Simulation summary

| formula | space group | case | theory | remark | formation energy [eV/atom] |
|---|---|---|---|---|---|
| PbGeSi3 | Imm2 | - | SOGGA | - | 0.2 |
| Co2Pt2Ni3 | R-3m | - | r2SCAN | - | 0.0 |
| Ag5PdAl9 | R3 | - | HSE06 | - | -0.1 |
| ordered ZrSi0.25Ge1.75 | Cm | - | r2SCAN | - | -0.6 |
| InGaSeTe | P3m1 | - | PET-MAD-S 1.6+D3(BJ) (machine-learned potential) | - | -0.5 |
| FeNiB | Pnma | - | PBEsol | - | -0.3 |
| ordered Cd0.8Zn0.2Se | R3m | - | PET-OMat-S (machine-learned potential) | - | -0.6 |
| V8Sn | I4/mmm | - | PBEsol | - | 0.0 |
| ordered Ba0.75Ca0.25Se | Cmmm | - | PBEsol | - | -2.0 |
| Cd4ZnHgS4Se2 | Cm | - | MACE-MPA-0 (machine-learned potential) | - | -0.6 |
| SrZnIn2Sn | I4mm | - | r2SCAN+D3(BJ) | - | -0.4 |
| ZnCd3Hg6S4Te6 | Pm | - | PBEsol | - | -0.3 |
| ScZr5Zn4 | P4/mmm | - | r2SCAN | - | -0.2 |
| Ti3Si | Pm-3n | - | MS1 | doubtful: it includes the strain energy of another functional's geometry | -0.4 |
| Al4GaNP4 | Imm2 | - | PBEsol | - | -0.6 |
| PuRuB4 | Cmmm | - | r2SCAN | not the ground state | -0.6 |
| Zn6S5Se | C222 | - | AM05 | - | -0.7 |
| ordered LaSi0.875Ge0.125 | Cm | - | PET-MAD-S 1.6 (machine-learned potential) | - | -0.8 |
| Hf4RhPd | Cmmm | - | HSE06 | doubtful: it includes the strain energy of another functional's geometry | -0.6 |
| Ga3SeS2 | Cm | nanosheet, layer number N = 1 | LDA | doubtful: it includes the strain energy of another functional's geometry | -0.7 |
| K2Li4SbAs | Pmm2 | - | PBEsol | - | -0.6 |
| Na2ScO6I | R-3 | - | r2SCAN+D3(BJ) | - | -1.9 |
| Ga5Al2Sb7 | I-4m2 | - | SevenNet-0 (machine-learned potential) | - | -0.2 |
| Zn4Hg4TeSSe6 | Pm | - | MACE-MPA-0 (machine-learned potential) | - | -0.4 |